DFT results

crystal  symmetry  case  functional  remark  result  experiment
GeHfO4  P-3m1, no. 164  P3m1 order with 38% unlike pairs  r²SCAN+rVV10  -  hole mass (harmonic mean over directions) 1.554 m_e; energy relative to the P-6m2 order 66.41 meV/atom  -
EuMg  Pm-3m, no. 221  -3% uniaxial strain along [001]  GGA-PBE  doubtful  density of states within about 0.2 eV of the Fermi level 1.637 states/eV per atom; spin polarisation near the Fermi level 56.36 %  -
GeSc4Te7  P-3m1, no. 164  -  rev-vdW-DF2  doubtful  lattice constant c 23.74 Å  -
Cs2GeCl3I3  R3m  -  GGA-PBEsol  -  lattice constant a 7.872 Å; lattice constant c 18.69 Å; density 4.100 g/cm³; mean distance to the nearest neighbour 2.785 Å  -
GeSi2O6  C222, no. 21  -  GGA-PBE  -  mean electron effective mass 0.54 m_e  -
NiCu2  I4/mmm  on the lattice of PtCu2  GGA-PBEsol  -  mean distance to the nearest neighbour 2.534 Å; mean distance from the Ni site to its 12 nearest neighbours 2.615 Å  -
hexagonal zinc monoselenide  -  -  GW (G0W0@PBE)  -  calculated smallest direct gap 2.383 eV  band gap 2.83 eV (wurtzite, 300 K, direct)
AlIn2As3  P3m1, no. 156  on the lattice of In2AlP3  HSE06@PBE  -  calculated smallest direct gap 1.579 eV  -